First-principles data

r2SCAN meta-GGA gives Zr2V3Si4 (P21/c) a permittivity at 633 nm (ε1) of 2.2 and a permittivity at 633 nm (ε2) of 19.
r2SCAN meta-GGA gives trigonal H<sub>6</sub>K<sub>2</sub>LiRh (P-3m1, No. 164) a formation energy of -0.48 eV per atom.